* a-Si2N2O (1.7 NH2 nm⁻², 3.4 OH nm⁻², 3.4 NH nm⁻²), etch step (*O)Si(OH)3 + H2O(g) → *OH + Si(OH)4(g) (H2O breaking the last Si-O back bond; once the site has reacted with 2 H2O), scission of the 1.68 Å bond at the Si with starting Si-O bonds of 1.62, 1.63, 1.63 and 1.68 Å, in-plane cell area 1.18 nm²: r2SCAN+rVV10 (remark: one patch of a glass that a learned potential made; one site of one small amorphous model; the surface is metastable, as it has a lower form) q_Hirshfeld(reacting H, TS) 0.15 e